First-principles data

| crystal | symmetry | theory | result |
|---|---|---|---|
| KOsP<sub>2</sub>O<sub>8</sub> | R-3 | r2SCAN | per-atom electron population of the occupied O(2p) states 5.0; occupied O 2p band centre relative to the VBM -3.94 eV |
| Gd3Au3Sb4 | I-43d | r2SCAN+rVV10 | per-atom electron population of the occupied Sb(5s) states 1.6; occupied Sb 5s band centre relative to the VBM -9.20 eV; per-atom electron population of the occupied Sb(5p) states 3.7; occupied Sb 5p band centre relative to the VBM -2.64 eV |
| KAcSe<sub>2</sub>O<sub>6</sub> | R-3 | r2SCAN | per-atom electron population of the occupied K(3p) states 6.0; occupied K 3p band centre relative to the VBM -12.03 eV; per-atom electron population of the occupied Ac(6d) states 1.0; occupied Ac 6d band centre relative to the VBM -3.20 eV; per-atom electron population of the occupied Ac(5f) states 0.4; occupied Ac 5f band centre relative to the VBM -2.52 eV |
| Ru<sub>3</sub>Ta<sub>2</sub>Y | P4/mmm | r2SCAN | per-atom electron population of the occupied Y(4d) states 2.1; yttrium 4d band centre (filled states only, Fermi level at zero) -2.16 eV; per-atom electron population of the occupied Ta(5d) states 3.7; tantalum 5d band centre (filled states only, Fermi level at zero) -3.64 eV; per-atom electron population of the occupied Ru(4d) states 7.3; ruthenium 4d band centre (filled states only, Fermi level at zero) -3.07 eV |
| Y<sub>3</sub>Eu | Imm2 | r2SCAN | per-atom electron population of the occupied Eu(5d) states 1.8; europium 5d band centre (filled states only, Fermi level at zero) -1.08 eV; per-atom electron population of the occupied Eu(4f) states 6.8; europium 4f band centre (filled states only, Fermi level at zero) -0.55 eV; per-atom electron population of the occupied Y(4d) states 1.9; yttrium 4d band centre (filled states only, Fermi level at zero) -0.92 eV |
| Sn<sub>6</sub>CuTi<sub>10</sub> | P-31m | r2SCAN | per-atom electron population of the occupied Sn(5p) states 3.2; tin 5p band centre (filled states only, Fermi level at zero) -2.90 eV |
| Ca2TaPt3Si4 | P-4m2 | r2SCAN | per-atom electron population of the occupied Ta(5d) states 4.2; tantalum 5d band centre (filled states only, Fermi level at zero) -2.39 eV; per-atom electron population of the occupied Pt(5d) states 9.0; platinum 5d band centre (filled states only, Fermi level at zero) -4.38 eV; per-atom electron population of the occupied Si(3p) states 3.1; silicon 3p band centre (filled states only, Fermi level at zero) -3.69 eV |
| Th<sub>2</sub>TlNa<sub>3</sub>Te<sub>6</sub> | C2/m | r2SCAN+rVV10 | per-atom electron population of the occupied Tl(6s) states 1.9; occupied Tl 6s band centre relative to the VBM -4.39 eV; per-atom electron population of the occupied Tl(6p) states 1.2; per-atom electron population of the occupied Th(6d) states 2.4; per-atom electron population of the occupied Th(5f) states 0.6; occupied Th 5f band centre relative to the VBM -1.68 eV |
| HfPSe | Immm | r2SCAN | per-atom electron population of the occupied Hf(5d) states 2.9; per-atom electron population of the occupied P(3p) states 3.6; phosphorus 3p band centre (filled states only, Fermi level at zero) -3.10 eV; per-atom electron population of the occupied Se(4p) states 4.4; selenium 4p band centre (filled states only, Fermi level at zero) -3.15 eV |
| Mg<sub>3</sub>Sc<sub>2</sub>Y<sub>3</sub> | Immm | r2SCAN | per-atom electron population of the occupied Y(4d) states 2.4; yttrium 4d band centre (filled states only, Fermi level at zero) -1.03 eV; per-atom electron population of the occupied Sc(3d) states 1.8; scandium 3d band centre (filled states only, Fermi level at zero) -0.73 eV |
| Zn<sub>6</sub>AuNi<sub>5</sub> | Cmmm | r2SCAN | per-atom electron population of the occupied Ni(3d) states 9.1; nickel 3d band centre (filled states only, Fermi level at zero) -1.74 eV; per-atom electron population of the occupied Au(5d) states 9.7; gold 5d band centre (filled states only, Fermi level at zero) -5.65 eV; per-atom electron population of the occupied Zn(3d) states 10; zinc 3d band centre (filled states only, Fermi level at zero) -7.56 eV |
| Tl3Mg2UTe6 | C2/m | r2SCAN+rVV10 | per-atom electron population of the occupied Tl(6s) states 1.9; occupied Tl 6s band centre relative to the VBM -4.63 eV; per-atom electron population of the occupied Tl(6p) states 1.1; per-atom electron population of the occupied U(6d) states 2.6; per-atom electron population of the occupied U(5f) states 2.9; occupied U 5f band centre relative to the VBM -0.74 eV |
| Al<sub>3</sub>Cr | C2/m | r2SCAN | per-atom electron population of the occupied Cr(3d) states 5.3; chromium 3d band centre (filled states only, Fermi level at zero) -1.81 eV; per-atom electron population of the occupied Al(3p) states 2.2; aluminum 3p band centre (filled states only, Fermi level at zero) -4.07 eV |
| Mn<sub>2</sub>HfGe<sub>2</sub> | I4/mmm | r2SCAN | per-atom electron population of the occupied Ge(4p) states 3.1; germanium 4p band centre (filled states only, Fermi level at zero) -4.04 eV |
| Ga<sub>3</sub>Zn<sub>4</sub>AgY<sub>2</sub> | P-4m2 | r2SCAN | per-atom electron population of the occupied Y(4d) states 2.3; yttrium 4d band centre (filled states only, Fermi level at zero) -2.14 eV; per-atom electron population of the occupied Ag(4d) states 9.8; silver 4d band centre (filled states only, Fermi level at zero) -5.20 eV; per-atom electron population of the occupied Zn(3d) states 9.9; zinc 3d band centre (filled states only, Fermi level at zero) -7.60 eV |
| Zn<sub>9</sub>Ir<sub>2</sub>La | I4<sub>1</sub>/amd | r2SCAN | per-atom electron population of the occupied Zn(3d) states 10; zinc 3d band centre (filled states only, Fermi level at zero) -7.50 eV |
| Ga<sub>4</sub>Rh<sub>3</sub>NiY<sub>2</sub> | P-4m2 | r2SCAN | per-atom electron population of the occupied Ga(4s) states 1.1; gallium 4s band centre (filled states only, Fermi level at zero) -7.11 eV; per-atom electron population of the occupied Ga(4p) states 2.2; gallium 4p band centre (filled states only, Fermi level at zero) -3.21 eV |
| Zn<sub>2</sub>Au<sub>4</sub>LaCa | P4/mmm | r2SCAN | per-atom electron population of the occupied Zn(3d) states 10; zinc 3d band centre (filled states only, Fermi level at zero) -7.45 eV |
| GaSr<sub>2</sub>Ge<sub>6</sub> | C2/m | r2SCAN | per-atom electron population of the occupied Ga(4s) states 1.2; gallium 4s band centre (filled states only, Fermi level at zero) -6.87 eV; per-atom electron population of the occupied Ga(4p) states 2.2; gallium 4p band centre (filled states only, Fermi level at zero) -4.00 eV; per-atom electron population of the occupied Ge(4s) states 1.4; germanium 4s band centre (filled states only, Fermi level at zero) -8.50 eV |
| AlAu<sub>2</sub>Ca<sub>2</sub> | C2/m | r2SCAN | per-atom electron population of the occupied Au(5d) states 9.7; gold 5d band centre (filled states only, Fermi level at zero) -5.05 eV; per-atom electron population of the occupied Al(3p) states 2.7; aluminum 3p band centre (filled states only, Fermi level at zero) -2.86 eV |
| BiInNi<sub>6</sub> | P4/mmm | r2SCAN | per-atom electron population of the occupied Ni(3d) states 8.9; nickel 3d band centre (filled states only, Fermi level at zero) -1.65 eV; per-atom electron population of the occupied In(5s) states 1.3; indium 5s band centre (filled states only, Fermi level at zero) -6.66 eV; per-atom electron population of the occupied In(5p) states 2.5; indium 5p band centre (filled states only, Fermi level at zero) -3.98 eV |
| YMg2 | Pnma | r2SCAN | per-atom electron population of the occupied Y(4d) states 2.8; yttrium 4d band centre (filled states only, Fermi level at zero) -1.11 eV |
| β-FeTiH | Pmma | r2SCAN | per-atom electron population of the occupied Ti(3d) states 2.9; titanium 3d band centre (filled states only, Fermi level at zero) -2.16 eV; per-atom electron population of the occupied Fe(3d) states 6.9; iron 3d band centre (filled states only, Fermi level at zero) -2.24 eV; per-atom electron population of the occupied H(1s) states 1.3; hydrogen 1s band centre (filled states only, Fermi level at zero) -7.42 eV |
| PbO2 | I4/m | r2SCAN | per-atom electron population of the occupied Pb(6s) states 1.0; occupied Pb 6s band centre relative to the VBM -6.54 eV; per-atom electron population of the occupied Pb(6p) states 0.9; occupied Pb 6p band centre relative to the VBM -2.78 eV; per-atom electron population of the occupied O(2p) states 4.9; occupied O 2p band centre relative to the VBM -1.55 eV |
| Al<sub>3</sub>Ga<sub>4</sub>Ba | P4/mmm | r2SCAN | per-atom electron population of the occupied Ba(5p) states 5.9; barium 5p band centre (filled states only, Fermi level at zero) -13.76 eV; per-atom electron population of the occupied Ga(4s) states 1.1; gallium 4s band centre (filled states only, Fermi level at zero) -6.25 eV; per-atom electron population of the occupied Ga(4p) states 2.1; gallium 4p band centre (filled states only, Fermi level at zero) -3.37 eV |
| CsMgPO4·6H2O | F-43m | r2SCAN | per-atom electron population of the occupied Cs(5p) states 6.0; occupied Cs 5p band centre relative to the VBM -6.50 eV; per-atom electron population of the occupied H(1s) states 0.4; occupied H 1s band centre relative to the VBM -6.89 eV; per-atom electron population of the occupied P(3p) states 1.1; occupied P 3p band centre relative to the VBM -4.28 eV |
| Zn<sub>4</sub>AsNBr<sub>2</sub> | I-4 | r2SCAN | per-atom electron population of the occupied Zn(3d) states 10; occupied Zn 3d band centre relative to the VBM -6.07 eV; per-atom electron population of the occupied As(4s) states 1.8; occupied As 4s band centre relative to the VBM -10.08 eV; per-atom electron population of the occupied As(4p) states 4.6; occupied As 4p band centre relative to the VBM -1.50 eV |
| Zn<sub>3</sub>Cu | Pmmn | r2SCAN | per-atom electron population of the occupied Cu(3d) states 9.8; copper 3d band centre (filled states only, Fermi level at zero) -3.52 eV; per-atom electron population of the occupied Zn(3d) states 10; zinc 3d band centre (filled states only, Fermi level at zero) -7.93 eV |
| Co<sub>3</sub>Ti<sub>2</sub>Y | P4/mmm | r2SCAN | per-atom electron population of the occupied Y(4d) states 2.4; yttrium 4d band centre (filled states only, Fermi level at zero) -2.09 eV; per-atom electron population of the occupied Ti(3d) states 2.9; titanium 3d band centre (filled states only, Fermi level at zero) -2.22 eV; per-atom electron population of the occupied Co(3d) states 7.8; cobalt 3d band centre (filled states only, Fermi level at zero) -2.30 eV |
| YRh4In6 | I-42m | r2SCAN | per-atom electron population of the occupied Y(4d) states 1.9; yttrium 4d band centre (filled states only, Fermi level at zero) -2.15 eV; per-atom electron population of the occupied Rh(4d) states 8.5; rhodium 4d band centre (filled states only, Fermi level at zero) -2.07 eV; per-atom electron population of the occupied In(5s) states 1.2; indium 5s band centre (filled states only, Fermi level at zero) -5.40 eV |
| beta-RbMnCl<sub>3</sub>·2H<sub>2</sub>O | - | r2SCAN+U | per-atom electron population of the occupied Rb(4p) states 6.0; occupied Rb 4p band centre relative to the VBM -9.38 eV; per-atom electron population of the occupied Mn(3d) states 5.2; occupied Mn 3d band centre relative to the VBM -2.33 eV; per-atom electron population of the occupied O(2p) states 5.1; occupied O 2p band centre relative to the VBM -5.07 eV |
| MoGa2 | Cmcm | r2SCAN | per-atom electron population of the occupied Mo(4d) states 5.5; molybdenum 4d band centre (filled states only, Fermi level at zero) -2.19 eV; per-atom electron population of the occupied Ga(4s) states 1.0; gallium 4s band centre (filled states only, Fermi level at zero) -6.89 eV; per-atom electron population of the occupied Ga(4p) states 2.0; gallium 4p band centre (filled states only, Fermi level at zero) -3.85 eV |